Calculated properties

YScTl2Se4 (space group P1, triclinic) | DFT-PBEsol | volume per atom 26.3 A^3/atom
Mg2AgAl (space group P63/mmc, hexagonal) | DFT (r2SCAN) | volume per atom 19.2 A^3/atom
Ga3Al3As2Sb4 (space group P3m1, trigonal), (10-10) biaxial strain, ε = -2.4% | DFT-PBEsol | volume per atom 26.2 A^3/atom
RbAlPH (space group P63mc) | DFT (r2SCAN) | volume per atom 21.7 A^3/atom
PtCo2NiGe4 (space group Pm, monoclinic) | MACE-MPA-0 (machine-learned potential) | volume per atom 14.2 A^3/atom
LaPdZn2Si (space group Imm2, orthorhombic) | DFT-PBEsol | volume per atom 18.3 A^3/atom
Lu4SiGeS2 (space group Cmmm, orthorhombic) | DFT-PBEsol | volume per atom 20.7 A^3/atom
Ti3RuZn2 (space group P4/mmm), +3% uniaxial strain along [001] | DFT-PBEsol | volume per atom 14.8 A^3/atom